Calculated properties

Compound	Symmetry	System	Functional	Remark	Result
Mo((CH3)3CN)2(N(CH3)2)2 adsorbed on Si-terminated Mo3Si(110)	-	-	RPBE//rev-vdW-DF2	the same calculation in rev-vdW-DF2 missed its lab check	adsorption energy, with more negative values meaning stronger binding 0.46 eV
a shorted capacitor of polar (Pca21) Hf0.5Zr0.5O2 (001) between Ti-ended TiN(111) electrodes	-	8 cation planes thick, ordered alloy, rock-salt TiN strained to fit the film, abrupt single-domain model, polarization counted from cubic fluorite, polarized from bottom to top, with one added O atom in the bottom electrode, one per 79 Å², neutral cell	LDA on r2SCAN+rVV10 geometries	not checked against measurements; an electrode reconstructed; the defect may be spread over several sites; the film became distorted at an interface	E_f of the added O vs. O2 at 0 K (uncorrected) -5.09 eV
O(ads) on Ru(0001) with an existing PF3 coverage of 2.9 nm⁻²	-	slab area 1.02 × 10⁻¹⁴ cm² per cell	RPBE//rev-vdW-DF2	the same calculation in rev-vdW-DF2 missed its lab check on clean surfaces	formation energy with H2O(g) and H2(g) as reference states -0.05 eV; change in adsorbate binding energy from the clean surface (positive = weakened, negative = strengthened) 0.13 eV
GaAs (F-43m) with Ca on 6.25% of the Ga sites (1.4×10²¹ cm⁻³)	-	periodic array of neutral dopants, at the undoped r2SCAN lattice, no spin-orbit coupling	HSE06 on r2SCAN geometries	this method missed its lab check; the mass is rough, as the band is strongly mixed	hole Drude effective mass 0.643 m0; unscreened free-carrier plasma energy 1.72 eV
the gas-phase protolysis TaH3Cp2 + N2H4 → TaH3(NH2NH)Cp + CpH	-	-	ωB97X-D3(BJ)	-	change in entropy from reactants to products at 298 K and 1 bar 24.8 J/(mol K); ΔZPE_rxn -8.8 kJ mol⁻¹
pristine Al(111)	-	ordered monolayer of the carboxylic acid C9H18O2 (R-COOH → RCOO* + ½ H2, R = octyl), grafting density 3.63 molecules/nm², 1 per simulation cell	BEEF-vdW on rev-vdW-DF2 geometries	not checked against measurements	WF of the uncoated surface 4.29 eV
beta-Ga2O3	C2/m	Ge on Ga's site next to Zn on Ga's site, in its lowest form at each charge	r²SCAN	the supercell may bias an open shell's anisotropy; not checked against measurements	lowest diagonal component of the elastic dipole tensor in its principal axes, for charge state +1 and a Fermi level at the valence band edge (positive if it swells the crystal) -0.3 eV; P2 (principal elastic dipole components ordered P1 ≤ P2 ≤ P3, positive = expansive), q = +1, EF = E_VBM 2.6 eV; largest elastic dipole eigenvalue at charge +1, Fermi energy at the valence-band maximum (positive if the lattice expands) 3.8 eV
Zn2SnO4 (P4122):Ta_Sn 25%, 3.1×10²¹ cm⁻³	-	periodic array of neutral dopants, at the undoped r2SCAN lattice, site symmetry 2	r²SCAN	not checked against measurements	average Ta nearest-neighbor distance 2.014 Å; smallest first-neighbour distance around tantalum 1.926 Å; max. Ta NN distance 2.112 Å; Ta displacement from the substitutional site 0.09 Å; avg. NN bond length of the replaced host atom (undoped) 2.076 Å
YAG (Y3Al5O12)	Ia-3d	Sc on Y's site	r2SCAN with HSE06 band edges + a polaron self-interaction correction	such peaks were too low in GaN	PL peak position for radiative electron capture by the +1 charge state 3.82 eV
gaseous CrBr3	-	name: chromium tribromide	binary-encounter-Bethe (BEB) theory on G0W0 levels//ωB97X-D3(BJ)	not checked against measurements	Maxwellian electron-impact ionization rate coefficient at Te = 2 eV 4.5e-16 m³/s; Maxwellian electron-impact ionization rate coefficient at Te = 3 eV 3.9e-15 m³/s; Maxwellian electron-impact ionization rate coefficient at Te = 5 eV 2.5e-14 m³/s; Maxwellian electron-impact ionization rate coefficient at Te = 10 eV 1.2e-13 m³/s
activated complex through which Ti(CH3)Cl3 and SiH2Cl2 exchange ligands in the gas phase to form TiH(CH3)Cl2 and SiHCl3	-	singlet reaction channel	ωB97X-D3(BJ)	-	r_Ti–Cl (breaking bond) 2.61 Å; Mayer bond order of the breaking Ti–Cl bond 0.37; r_Si–H (breaking bond) 2.12 Å; Mayer bond order of the breaking Si–H bond 0.17; distance between the Ti and H atoms of the bond being made 1.69 Å; Ti–H Mayer bond order (forming bond) 0.79
alpha-quartz SiO2	P3221	Ge on Si's site next to Hf on Si's site, charge -1, spin 1/2, about C1 symmetry, nucleus: Si with 4 O at 1.59 to 1.63 Å, 3.08 Å from the atom with the most spin	r2SCAN on HSE06 geometries	a lower, rearranged state exists	Voronoi spin population of the atom 0.004 electrons
La on the Ru sublattice in an amorphous Al2O3 stack with Ru(0001) electrodes on both sides	-	outermost electrode layer at interface 1, site coordinated by 1 O + 9 Ru, 10.5×10¹³ cm⁻²	HSE	one site in one model; run without spin; only its sign was checked against measurements	change in n-type Schottky barrier height, ΔSBH_n (positive with rising EWF) 0.18 eV
rutile germanium(IV) oxide	-	Os_Ge, total magnetic moment 2 μB for q = 0 and 1 μB for q = -1	DD-r2SCAN + one-dimensional multiphonon theory with HSE06 coupling	other routes probably dominate; such values missed their lab check badly, and real capture can be far faster	electron capture cross-section σn at 300 K via direct multiphonon emission, defect charge q = 0 before capture 4.8e-22 cm²
amorphous Ta2O5 with 4.7 OH per nm²	-	Zr atom (in C9H17N2Zr; bonded to 2 N and 5 C, and to O of the surface) of the adsorbed product of the step O-H* + ZrCp(NMe2)3 → O-Zr(C5H5)(NMe2)2* + HNMe2, coverage 0.79 per nm²	PBEsol ΔSCF on r2SCAN+rVV10 geometries	not checked against measurements; one small patch, and a learned potential made the glass; the surface is metastable, as it has a lower form; the product may have lower forms; less sure for a transition metal in a compound	Zr 3d5/2 core-level binding-energy shift relative to Zr bonded to 3 N and 5 C in gaseous ZrCp(NMe2)3 0.14 eV
amorphous form of In2O3	-	In atom (bonded to 6 O; to 5 O without the defect; 2.61 Å from the defect) at an O vacancy holding two H (charge +2; as one H on metal and a hydroxyl; the missing O was bonded to 4 In; nearest metals In at 2.1 Å, In at 2.1 Å, In at 2.4 Å, In at 2.6 Å and In at 3.5 Å)	LAK on r2SCAN geometries	such values missed their lab check, which had only other elements; a learned potential made the glass	¹¹⁵In C_Q -285 MHz
bare monoclinic HfO2(001)	-	ordered monolayer of the phosphonic acid C11H26NO3P (R-PO(OH)2 → RPO3H* + H*, R = 11-aminoundecyl, H* on a surface anion)	r2SCAN+rVV10 on rev-vdW-DF2 geometries	not checked against measurements; the surface may rebuild to a lower form; a small difference, which magnifies errors; at one density or more, protons moved, so the layer isn't quite the equation's product; at one density or more, includes a rearrangement of the surface	differential reaction energy per molecule from 2.53 to 3.79 molecules/nm² (negative = favorable) -4.1 eV
reaction Ni(dmap)2* → Ni(dmap)* + dmap* on Ni/Si-terminated NiSi(111) precovered with 2.6 N(CH3)2 per nm²	-	1.54 nm² cell, dmap: 1-dimethylamino-2-propoxide	harmonic transition-state theory on optB88-vdW//rev-vdW-DF2	the same calculation in rev-vdW-DF2 missed its lab check on clean surfaces' barriers; the layer rearranges into a higher form than its reference, and a lower one may exist; any barrier to entering the layer is left out; may be too fast, as any rise to the separated fragments isn't counted	log10 of the reactive sticking probability at 300 °C, assuming no blocking by the layer 0.0
amorphous In-Ga-Zn oxide (In:Ga:Zn = 2:1:2)	-	O atom (bonded to 2 In, 1 Ga and 1 Zn; 2.77 Å from the defect) at an O vacancy with one H 2.9 Å away (charge -1; as H on metal; the missing O was bonded to 2 Ga and 1 Zn; the metals nearest to the vacant site are In at 2.1 Å, In at 2.1 Å, Zn at 2.2 Å, Zn at 3.3 Å and Ga at 3.4 Å)	r²SCAN	such values missed their lab check; a learned potential made the glass; it may ionize in a larger cell; metals trap two of the electrons, and in HSE06 such forms are almost never as stable as charge +1; includes a lasting rearrangement of the glass	C_Q(¹⁷O) -2.82 MHz; asymmetry parameter η of the electric field gradient tensor 0.70
gaseous ScCl3(OMe2)	-	name: trichloro(dimethyl ether)scandium	binary-encounter-Bethe (BEB) theory on G0W0 levels//ωB97X-D3(BJ)	not checked against measurements	electron-impact TICS at 12 eV 0.339 Å²; electron-impact TICS at 15 eV 3.20 Å²; electron-impact TICS at 20 eV 8.04 Å²; electron-impact TICS at 30 eV 14.8 Å²; electron-impact TICS at 50 eV 20.2 Å²; electron-impact TICS at 70 eV 21.3 Å²
single interstitial Zn atom in a-MgSiO3	-	charge state q = +1, electron chemical potential at midgap, average over the cells' most stable sites	PBEsol on r2SCAN geometries	not checked against measurements; a learned potential made the glass	E_sol (ref. bulk Zn) 0.74 eV; solution energy relative to an isolated Zn atom -0.84 eV
NbSi2 (niobium disilicide)	No. 180	Ta dissolved, Δμi ≤ 0 and vacancy E_f ≥ 0 as the only bounds on the rich limits, no limits from other compounds	PBEsol on r2SCAN geometries	the same calculation in r2SCAN missed its lab check; this route is in doubt	Q (V_Nb mechanism, equilibrium, Nb-rich, from the most stable site) 8.85 eV; equilibrium Ea for Nb-vacancy-assisted diffusion from the ground-state site, Si-rich 6.87 eV
non-crystalline In–Ga–Zn oxide with [In]:[Ga]:[Zn] = 5:1:6	-	In atom (bonded to 5 O; 3.45 Å from the defect) at an O vacancy (charge 0; the missing O was bonded to 3 In; nearest metals In at 1.5 Å, In at 2.2 Å, In at 2.6 Å, In at 3.5 Å and Zn at 3.5 Å)	HSE06 on r2SCAN geometries	such values missed their lab check, which had only other elements; a learned potential made the glass; includes a lasting rearrangement of the glass	¹¹⁵In C_Q -123 MHz
fourth transition state (TS4) of OH⁻ attack on the Si-O bond of the SiO2 model cluster Si(OSiH3)F2-OSiH3 in water	-	6 further explicit waters, etchant at 1 mol/L, associative path; at this point: H transfer	ωB97M-V/SMD//B3LYP-D4	-	Si–O(leaving group) Wiberg bond index 0.53; q_IAO(central Si) 1.87 e; IAO atomic charge on the departing O atom -1.01 e
first TS in the Si-O bond-breaking reaction of HF2⁻(aq) with the SiO2 model cluster SiF3-OSi(OH)3	-	2 further explicit waters, etchant at 1 mol/L, associative path; at this point: Si-F forms	ωB97M-V/SMD//B3LYP-D4	the vibrations don't confirm a saddle	Si–O(leaving group) Wiberg bond index 0.79; q_IAO(central Si) 2.12 e; IAO atomic charge on the departing O atom -1.02 e; Wiberg bond order of the Si–F bond being formed 0.09
monoclinic zirconium(IV) oxide	-	La_Zr–Ti_Zr complex, lowest-energy configuration for each charge state	HSE	not checked against measurements	lowest diagonal component of the elastic dipole tensor in its principal axes, for charge state -1 and a Fermi level at the valence band edge (positive if it swells the crystal) 4.5 eV; P2 (principal elastic dipole components ordered P1 ≤ P2 ≤ P3, positive = expansive), q = -1, EF = E_VBM 10.7 eV; largest elastic dipole eigenvalue at charge -1, Fermi energy at the valence-band maximum (positive if the lattice expands) 22.9 eV
initially bare Ge(100), with buckled dimers (p(2×2)), then modified (added HBr: 0.8 per nm²)	-	recoil ejection of GeBr from the surface, kick along the outward normal to the group GeBr as a whole, which has 3 Ge-Ge bonds to the surface and whose Ge lies 2.23 Å below the highest atom, 1.28 nm² cell at 0 K, one trajectory after a recoil of 7.327 eV	r2SCAN molecular dynamics	-	strongest force attracting the GeBr species back towards the surface 3.22 eV/Å; upward displacement of the GeBr at maximum restoring force 0.970 Å; emission angle θ with respect to the surface normal as the GeBr comes clear 31 °; in-plane translational energy of GeBr on leaving the surface 0.25 eV; E_kin (rot. + vib.) of the outgoing GeBr as it escapes the surface 0.55 eV; E_kin of the slab at the instant the ejected GeBr clears the surface 0.40 eV
grain boundary diffusion of H along the Σ5 (310)[001] symmetric tilt grain boundary in fcc Cu	-	-	r²SCAN	this method missed its lab check	migration activation energy Em of the H interstitial along [001] 0.19 eV; migration activation energy Em of the H interstitial along [1-30] 0.22 eV
gaseous ScCp2(SH)	-	name: bis(cyclopentadienyl)(sulfanyl)scandium	binary-encounter-Bethe (BEB) theory on Hartree-Fock orbitals with an ωB97M-V threshold	not checked against measurements	electron-impact TICS at 70 eV 28.7 Å²; electron-impact TICS at 100 eV 27.6 Å²; electron-impact TICS at 200 eV 21.7 Å²; electron-impact TICS at 500 eV 12.6 Å²; electron-impact TICS at 1000 eV 7.62 Å²
an extra O atom in amorphous VN	-	begun with parallel moments, in one cell, at the highest saddle of the easiest endless path, with nearby atoms V 1.93, V 1.98, V 2.00 Å away, without zero-point energy	GGA-PBEsol	not checked against measurements; for H in metallic glasses such barriers are mostly above the measured ones; a learned potential made the glass	activation energy for permeation per atom relative to triplet O2 gas -1.24 eV
pre-reaction complex of the gas-phase protolysis Ti(NH2)Br3 + NH3 → Ti(NH2)2Br2 + HBr	-	S = 0	ωB97X-D3(BJ)	-	H-Br internuclear distance for the bond formed in going from reactants to products 3.06 Å; Mayer bond order of the H–Br bond formed in the reaction 0.00
CH3CH2I* dissociation to C2H5* and I* on the Mo(110) surface at a Cp precoverage of 2.3 nm⁻²	-	slab area 1.75 × 10⁻¹⁴ cm² per cell	harmonic transition-state theory on rev-vdW-DF2	this method missed its lab check on clean surfaces' barriers; any barrier to entering the layer is left out	log10 of the reactive sticking probability at 300 °C, assuming no blocking by the layer 0.0